First-principles data

Calculations on Ag$_{2}$Au$_{4}$In [I4/mmm, tetragonal] with r²SCAN yield an unscreened Drude plasma energy of 7.55 eV, a minimum unscreened plasma energy over polarizations of 7.34 eV, a −ε$_{1}$/ε$_{2}$ at 633 nm of 2.4, a total solar absorptance of an opaque surface of 18 %, a VLT (10 nm film) of 41 % and a spectral width of the indefinite-permittivity range of 0.00 eV.
Calculations on Sr3MgPdO6 [R-3c] with r²SCAN yield an electron effective mass of 7.60 m_0.
With r²SCAN+rVV10, we obtain for CuC$_{8}$H$_{16}$S$_{4}$Br [I4, tetragonal] a linear pressure coefficient of E$_{g}$ of 11.8 meV/GPa, a calculated band gap volume deformation potential of -0.19 eV, a calculated hydrostatic deformation potential of the lowest direct gap (dE/d ln V) of -0.35 eV and a bulk modulus B of 16.3 GPa.
With r²SCAN, we obtain for Sc$_{3}$GaN [Pm$\bar{3}$m, cubic] a number of 3d electrons per scandium atom in filled states of 1.7, a DOS-weighted average of E − E$_{F}$ over occupied Sc 3d states of -2.43 eV, a number of 4s electrons per gallium atom in filled states of 1.2, a DOS-weighted average of E − E$_{F}$ over occupied Ga 4s states of -6.76 eV, a number of 4p electrons per gallium atom in filled states of 2.8 and a DOS-weighted average of E − E$_{F}$ over occupied Ga 4p states of -2.06 eV.
Calculations on YPd6In5 [Cmmm] with r²SCAN yield a number of 4d electrons per yttrium atom in filled states of 2.0, a DOS-weighted average of E − E$_{F}$ over occupied Y 4d states of -3.08 eV, a number of 4d electrons per palladium atom in filled states of 9.4, a DOS-weighted average of E − E$_{F}$ over occupied Pd 4d states of -3.33 eV, a number of 5s electrons per indium atom in filled states of 1.0 and a DOS-weighted average of E − E$_{F}$ over occupied In 5s states of -6.56 eV.
Calculations on LiSbO$_{3}$ [Pnna, orthorhombic] with r²SCAN yield a modulus of rigidity of 70.8 GPa, a modulus of elasticity of 177 GPa, a Poisson's ratio σ of 0.25, a calculated density of 5.42 g/cm3, a bulk modulus B of 110 GPa and an A^U of 0.56.
Calculations on Ba$_{6}$AgP$_{2}$ [P$\bar{3}$1m, trigonal] with r²SCAN+rVV10 yield a V/N of 47.7 Å³ per atom.
With r²SCAN, we obtain for Sr2Pt3Sn4Ge [P-4m2] an interband ε$_{2}$ at 0.5 eV of 91, an interband ε$_{2}$ at 0.75 eV of 53, an interband ε$_{2}$ at 1 eV of 35, an interband ε$_{2}$ at 1.25 eV of 31, an interband ε$_{2}$ at 1.5 eV of 26 and an interband ε$_{2}$ at 2 eV of 14.
With r²SCAN+rVV10, we obtain for C24H38N2O4 [P-1] an electron effective mass of 38.00 m_0.
With r²SCAN+rVV10, we obtain for C$_{16}$H$_{17}$N$_{3}$O$_{4}$ [P$\bar{1}$, triclinic] a shortest C–C bond length of 1.38 angstrom.
With r²SCAN+rVV10, we obtain for CuTeBr [P2$_{1}$/c, monoclinic] a number of 4p electrons per bromine atom in filled states of 5.5 and a Br 4p-band center vs. VBM (occupied states) of -2.39 eV.
Calculations on Ta$_{4}$Nb$_{2}$Ge$_{3}$C$_{3}$ [C2/c, monoclinic] with r²SCAN yield a ρλ along the worst axis of 16.3 ×10⁻¹⁶ Ω m².